Compound	Symmetry	Theory	Remark	Result	experiment
cubic GaN(111)B/ZnO(0001)A heterojunction, fit 2	-	r²SCAN+rVV10 with HSE06 band edges	-	valence band offset (GaN relative to ZnO) 1.30 eV; conduction band offset (GaN relative to ZnO) 1.78 eV	the interface of GaN with ZnO: valence band offset = 0.8 eV (GaN's edge is the higher, (0001) face, after Ar+ sputtering, metallic Ga clusters present); the interface of ZnO with GaN: conduction band offset = 0.53 eV (in size, (0001) face, sputtered polycrystalline ZnO on GaN(0001), type II, photoemission)
SnO2(110) covered by AlTaO4(010)	-	r²SCAN+rVV10	-	interface separation energy 1.01 J/m2; closest atomic contact across the interface 1.95 Å; interfacial dipole energy 0.816 eV	-
TiO2(112) [I4_1/amd]/SrZnF4(001) heterojunction	-	r²SCAN+rVV10 with HSE06 band edges	-	valence band offset (TiO2 relative to SrZnF4) 1.75 eV; conduction band offset (TiO2 relative to SrZnF4) -2.31 eV	-
NiSb2(110) covered by Sc5Si3(10-10)	-	r²SCAN+rVV10	-	interface separation energy 2.55 J/m2; closest atomic contact across the interface 2.29 Å; contact potential difference Φ(Sc5Si3) − Φ(NiSb2) -1.41 eV	-
Zr3W2GaC4 (10-17) surface	#194	r2SCAN	-	surface energy σ 2.24 J/m2	-
InGaZnO4(11-20) covered by RbHoS2(10-14)	-	r²SCAN+rVV10	-	interface separation energy 1.52 J/m2; closest atomic contact across the interface 2.21 Å; interfacial dipole energy -1.47 eV	-
interface of Zn0.375Cd0.625Se with Zn0.5Mg0.5Se0.8125Te0.1875, strained to InP (001)	-	HSE06 + spin-orbit coupling	-	conduction band offset (Zn0.5Mg0.5Se0.8125Te0.1875 relative to Zn0.375Cd0.625Se) 0.787 eV; valence band offset (Zn0.375Cd0.625Se relative to Zn0.5Mg0.5Se0.8125Te0.1875) 0.102 eV; calculated E_g(Zn0.375Cd0.625Se) 1.62 eV; calculated E_g(Zn0.5Mg0.5Se0.8125Te0.1875) 2.51 eV	-
Ca2PbTiO6	#14	DD-r²SCANH with spin-orbit coupling	-	calculated energy band gap 3.78 eV	-
Ca2AsI(0001) covered by Ti(0001)	-	r²SCAN+rVV10	-	closest atomic contact across the interface 2.72 Å; interfacial dipole energy 0.580 eV	-
interface of In0.9375Al0.0625As0.3125P0.6875 with CdS0.9375Se0.0625, strained to InP (110)	-	HSE06 + spin-orbit coupling	this method failed a lab check: barrier for electrons	conduction band offset (CdS0.9375Se0.0625 relative to In0.9375Al0.0625As0.3125P0.6875) -0.165 eV	-
Zr3NbO (310) surface	#221	r2SCAN	-	surface energy σ 1.93 J/m2	-
vertical MoS2/ZrS2 heterostructure of monolayers	-	r²SCAN+rVV10	-	binding energy per unit area 15.6 meV/Å²; interlayer spacing 3.32 Å; interface dipole potential step -0.0259 eV	-